Calculated properties

crystal & space group & case & method & remark & result \\
\hline
the aqueous cleavage of the Ge-Si bond of GeH3-SiH3 (a cluster model of SiGe) by acid hydrolysis with H3O⁺ & - & 3 further explicit waters, etchant at 1 mol/L, direct path with no adduct & ωB97M-V/SMD//B3LYP-D4 & this method missed its lab check; ωB97M-V's barriers for Ge and SiGe are far above those from measured etch rates & maximum Gibbs energy rise from the reactants or any minimum to a later transition state at 25 °C 203.7 kJ/mol; log10(k$_{Eyring}$/s⁻¹) per bond at 25 °C with 1 mol/L etchant -22.9; log10 of the bimolecular Eyring rate constant per bond (L mol⁻¹ s⁻¹, 25 °C, dilute limit) -22.9 \\
C$_2$H$_5$ adsorbate on Al/Cu-terminated θ-phase CuAl$_2$(101) & - & - & RPBE//rev-vdW-DF2 & the same calculation in rev-vdW-DF2 missed its lab check & formation energy ΔE$_f$ with respect to gaseous CH$_4$ and H$_2$ 1.50 eV \\
amorphous In-Ga mixed oxide with a molar In-to-Ga ratio of 2:1 & - & Ga atom (bonded to 4 O at 1.83 to 1.85 Å), pristine, quenched model 4 & HSE06 on r2SCAN geometries & such values missed their lab check; a learned potential made the glass & quadrupole interaction constant C_Q of the ⁷¹Ga nucleus 14.4 MHz \\
gas-phase dissociative ionization e⁻ + AsMe2(NiPr2) → AsMe(NiPr2)⁺ + CH3 + 2 e⁻ & - & - & B2GP-PLYP-D3(BJ)//ωB97X-D3(BJ) & not checked against measurements & thermochemical threshold E$_{th}$(0 K) 8.51 eV \\
sinoite (disilicon dinitride oxide) & - & Al$_{Si}$-Al$_{Si}$ complex, charge +1, spin 3/2, about C1 symmetry, nucleus: Al with 1 O at 1.68 Å and 3 N at 1.80 to 1.90 Å, part of the defect, 1.86 Å from the atom with the most spin & PBEsol on HSE06 geometries & not a gapped ground state in this method; the isotropic part lacks core polarization & ²⁷Al Fermi contact coupling A$_{iso}$ -10.8 MHz; ²⁷Al anisotropic hyperfine constant b (A∥ = a + 2b) 0.22 MHz \\
amorphous In-Ga mixed oxide with a molar In-to-Ga ratio of 1:2 & - & Ga atom (bonded to 5 O; 3.27 Å from the defect) at interstitial H (charge +1; as a hydroxyl; nearest metals Ga at 2.5 Å, In at 2.9 Å, In at 2.9 Å, Ga at 3.0 Å and Ga at 3.2 Å) & DFT (r2SCAN) & not checked against measurements; a learned potential made the glass; the structure isn't a minimum in HSE06; without the cell's charged background, about 0.2 eV higher per unit of positive charge; with the core hole its sign may differ & Ga 1s BE shift (initial state only) vs. mean Ga BE of the defect-free film -0.10 eV; initial-state gallium 1s core-electron binding energy minus that of the same atom without the defect 0.35 eV \\
BN & F-43m & interstitial P, in the lowest form on its migration path & DFT (r2SCAN) & a rival form or path lies close; not checked against measurements & ΔV$_{rel}$ (q = +1, E$_F$ = E$_V$) 17.0 Å3; relaxation volume of the defect with charge +1, electron chemical potential at the CBM 17.5 Å3 \\
a free-standing (100) film of 6 cation layers cut from polar orthorhombic (Pca21) HfO2 & - & polar axis c, 1×2 cell, bare, doped with 1 Be for Hf and 1 O vacancy per 51 Å² cell, dopants in the outermost cation layer & r2SCAN+rVV10 & not checked against measurements; the doped film is only metastable & solution energy per Be, taking up wurtzite BeO and giving off monoclinic HfO$_2$ 0.283 eV per Be; ΔE$_{vac}$(doped) − ΔE$_{vac}$(undoped) with ΔE$_{vac}$ taken as dopant-side face minus far face 0.04 eV \\
amorphous In-Zn mixed oxide with a molar In-to-Zn ratio of 1:1 & - & In atom (neighbours O at 2.08, 2.17, 2.22, 2.34 and 2.36 Å; H at 1.83 Å; nearest metal Zn at 2.91 Å; 1.83 Å from the defect) at interstitial H (charge -1; as H on metal; nearest metals In at 1.8 Å, In at 1.9 Å, Zn at 2.9 Å, Zn at 3.0 Å and Zn at 3.2 Å) & r2SCAN ΔSCF & not checked against measurements; a learned potential made the glass; usually not the lowest form at this charge; without the cell's charged background, about 0.2 eV higher per unit of positive charge & ΔBE(In 3d) relative to the In mean in the defect-free film -0.22 eV \\
zincblende Si$_{0.5}$Ge$_{0.5}$ & F$\bar{4}$3m & B$_{Si}$-V$_{Si}$ complex, ordered-alloy cell, N↑ − N↓ equivalent to 1 μB with defect charge 0 and 2 μB with defect charge -1 & DFT (r2SCAN) & the spin is unsure; such values missed their lab check & Franck–Condon relaxation energy in charge state 0 after a vertical transition from charge state -1 0.04 eV; HR factor, q = 0, starting at the q = -1 geometry 3.6; effective vibrational quantum ħΩ at charge 0 along the generalized coordinate Q between charge states 0 and -1 10 meV; Franck–Condon relaxation energy in charge state -1 after a vertical transition from charge state 0 0.06 eV; HR factor, q = -1, starting at the q = 0 geometry 4.7; effective vibrational quantum ħΩ at charge -1 along the generalized coordinate Q between charge states 0 and -1 13 meV \\
elementary step CH$_3$CH$_2$OH* → CH$_3$CH$_2$O* + H* on CH$_3$-covered Ru(0001) with 5.9 preadsorbed CH$_3$ per nm² & - & A = 1.02 nm² & r2SCAN+rVV10//rev-vdW-DF2 & the same calculation in rev-vdW-DF2 missed its lab check on clean surfaces' barriers; any barrier to entering the layer is left out & apparent activation barrier, referenced to the gas-phase reactant 0.19 eV \\
substitutional Pt at the Ti site 4.6 Å below the Si/Ti-terminated C54-TiSi$_2$(131) surface & - & a < b < c setting & r2SCAN+rVV10 on rescaled rev-vdW-DF2 geometries & the same calculation in rev-vdW-DF2 missed its lab check on pure metals & substitutional energy of Pt at the Ti site (μ_Pt and μ_Ti from the pure solids) 0.96 eV \\
gas-phase ion-pair formation e⁻ + Ge(NHMe)(NEtMe) → Ge(NHMe)⁻ + NEtMe⁺ (rearranged) + e⁻ & - & - & CCSD(T)//ωB97X-D3(BJ) & not checked against measurements; a ground state's spin is unsure & thermochemical threshold E$_{th}$(0 K) 8.09 eV \\
Ni3Si & Pm-3m & L12 structure, in tension along [100], other stresses relaxed & DFT (r2SCAN) & run without spin, though a magnetic state lies lower at the highest stress; past the first instability in r2SCAN & strain perpendicular to both the pulling direction and [010] at 20% axial extension -4.0 %; strain perpendicular to both the pulling direction and [010] at 22.5% axial extension -4.3 %; strain perpendicular to both the pulling direction and [010] at 25% axial extension -4.6 %; strain perpendicular to both the pulling direction and [010] at 27.5% axial extension -4.9 %; strain perpendicular to both the pulling direction and [010] at 30% axial extension -5.1 %; strain perpendicular to both the pulling direction and [010] at 32.5% axial extension -5.4 % \\
bare anatase TiO2(101) & - & F atom (in ClF2; bonded to Cl; F-Cl 1.73 Å) of reacted ClF3 (split into ClF2 (on O) and F (on Ti)), coverage 0.86 per nm² & PBEsol ΔSCF on r2SCAN+rVV10 geometries & its lab check passed, but had no case like this; other products may be lower & F 1s core-level binding energy (CLBE, from the surface's pre-adsorption vacuum level, aligned to one measured peak) 689.87 eV \\
TaN & P-62m & ε-phase structure, in tension along [2-1-10], other stresses relaxed & RPBE & - & true stress σ at a tensile strain of 15% 46.5 GPa; true stress σ at a tensile strain of 17.5% 50.2 GPa; true stress σ at a tensile strain of 20% 51.2 GPa; true stress σ at a tensile strain of 20.6% 51.2 GPa; true stress σ at a tensile strain of 21.2% 44.4 GPa \\